When the gas-phase reaction GaMe2(OCH2CF3) → GaMe2 + OCH2CF3 is calculated with ωB97M-V//PBE0-D3(BJ) (remark: not checked against measurements), the BDE_298 is 416.7 kJ mol⁻¹, the Gibbs free energy change of the reaction at 298 K and 1 bar is 362 kJ mol⁻¹, the Gibbs free energy change of the reaction at 500 K and 1 bar is 322 kJ mol⁻¹ and the Gibbs free energy change of the reaction at 700 K and 1 bar is 282 kJ mol⁻¹.
When the gas-phase ion-pair formation e⁻ + RhOCl2 → RhOCl⁺ + Cl⁻ + e⁻ is calculated with ωB97M-V//ωB97X-D3(BJ) (remark: not checked against measurements; a ground state's spin is unsure), the 0 K thermochemical threshold energy is 9.09 eV.
When monoclinic (P21/c) ZrO2 with La on 6.25% of the cation sites and compensating vacancies on 1.56% of the O sites (clamped to the polar phase's (111) plane at +1% biaxial strain, in its own lowest orientation, one quasi-random Zr30La2O63 cell) is calculated with r²SCAN+rVV10, the volume/cation is 34.15 Å3 and the mean in-plane stress (tensile positive) is -4.1 GPa.
When an In atom (bonded to 5 O at 2.10 to 2.15 Å) in amorphous oxide with a metal composition of In:Ga:Zn = 2:2:1 (non-defective cell, melt-quench realization 4) is calculated with LAK on r²SCAN geometries (remark: such values missed their lab check, which had only other elements; a learned potential made the glass), the ¹¹⁵In quadrupolar coupling constant C_Q is 233 MHz.
We ran r²SCAN+rVV10 on unsupported defect-free hexagonal BL SiO2 carrying a single selenium atom (atom at the site where it lands) and found that its net magnetic moment is 2 μ_B.
When the point defect K_{i} in sinoite (disilicon dinitride oxide) (at the chemical-potential limit giving the lowest formation energy, Δμ(K) = -0.65 eV (elemental reference)) is calculated with r²SCAN with HSE06 band edges (remark: a lower state may be missing; not checked against measurements), the formation energy E_f of the defect with charge +1 for a Fermi level at the top of the valence band is -2.52 eV and the E_form (E_F at midgap) is 0.78 eV.
We ran optB88-vdW//rev-vdW-DF2 on C2 adspecies on the Al termination of Al3Ti(110) (remark: the same calculation in rev-vdW-DF2 missed its lab check) and found that its formation energy ΔE_f with respect to gaseous CH4 and H2 is 3.49 eV.
When polar orthorhombic (Pca21) Hf0.5Zr0.5O2 with Mg on 9.38% of the cation sites and compensating vacancies on 4.69% of the O sites (zero pressure, one Zr15Hf14Mg3O61 SQS) is calculated with r²SCAN+rVV10 (remark: not checked against measurements), the polycrystalline bulk modulus in the Hill approximation is 195 GPa and the G_VRH is 86 GPa.